compound	space group	case	functional	remark	result
In2AsSb(11-20)	P3m1	4.5 Å film	DFT (LDA)	-	ionization potential (IP) 5.35 eV
InAlAsSb	R3m	-	DFT (r2SCAN)	-	a 3.920 Å; c-axis length 20.94 Å
SnSi7C8	F-43m	-	DFT (r2SCAN)	-	incompressibility 212 GPa
Li2K4AsP	Amm2	-	DFT-PBE	-	P–neighbour distance averaged over the 2 closest atoms 2.397 Å
Si2GeN4	P2_1/m	-	hybrid DFT (HSE06)	-	calculated maximum bandgap in the neighbourhood of the Fermi energy 5.454 eV; calculated energy of the lowest unoccupied state relative to the highest occupied state 5.454 eV
CuAgO	Cmme	Ag_Cu×, 24-atom cell	DFT-PBE	-	mean radial displacement of the defect's first coordination shell (positive outward) 0.226 Å; greatest distance moved by any host atom 0.231 Å
VMg2Br6	P-31m	-	DFT-PBEsol	-	VRH shear modulus G 22.61 GPa; Hill-averaged Young's modulus 58.01 GPa; C11 72.09 GPa; C12 30.13 GPa; C13 32.01 GPa
ScLaBr4Cl2	Pm	-	r2SCAN+D3(BJ)	-	average volume per atom 29.3 Å³/atom
BaGe5(110)	Imma	8.4 Å film	DFT-PBEsol	-	average nearest-neighbor distance ⟨d_NN⟩ 2.685 Å; extent of the slab's atomic coordinates along the surface normal 8.390 Å; closest atom–atom distance 2.475 Å
GaYMg(10-10)	P-62m	6.2 Å film	DFT-PBEsol	-	density of electronic states g(E) within roughly 0.2 eV on either side of the Fermi level 1.025 states/eV per atom
VScB2	Pmn2_1	-	PET-OMAD-S (machine-learned potential)	-	VRH shear modulus G 148.9 GPa; Hill-averaged Young's modulus 348.4 GPa
GaIn2As2Sb	P3m1	Sb_As× (site 2 of 4), 36-atom cell, from the pure elements	PBE+D3	doubtful: it includes the strain energy of another functional's geometry	E_f 0.50 eV
Mn9AgIr2N3	P-3m1	-	PBE+rVV10L	doubtful: it includes the strain energy of another functional's geometry	formation enthalpy -0.15 eV atom⁻¹
PbGe2Si3C6	P31m	-	DFT-PBE	-	average volume per atom 12.3 Å³/atom
Cd6Te5Se(10-10)	P31m	13.9 Å film	DFT-PBE	-	electron affinity χ 4.18 eV
MoWNb	P3m1	Pb_Nb, 1 in 9	DFT-PBE	-	density of electronic states g(E) within roughly 0.4 eV on either side of the Fermi level 0.569 states/eV per atom